Simulation summary

Within rev-vdW-DF2, Rh(cod)Cp adsorbed on Rh(111) precovered with 7.6 CO per nm² (1.57 nm² cell, cod: 1,5-cyclooctadiene) is found to have a shortest bond from adsorbate C to surface Rh of 2.15 Å, a longest Rh-C bond length within the adsorbate of 2.42 Å and a longest C-C bond length within the adsorbate of 1.54 Å.